DFT results

Formula, Space group, expt., Method, Calculated Eg (direct) [eV]
CSi, Pnnm, "CSi (cubic, F-43m): smallest direct gap 6.0 eV (300 K)", HSE06@PBE, 2.667